Computed values

- YCo in Pm-3m, no spin: r2SCAN ΔHf 0.07 eV/atom
- MgP2O4F4 in C2/c: r²SCAN+rVV10 ΔHf -2.83 eV/atom